(0 0 1) orthorhombic SiPF₇ surface [Pmn2₁, no. 31] / r²SCAN+rVV10 / surface energy: 0.11 J/m2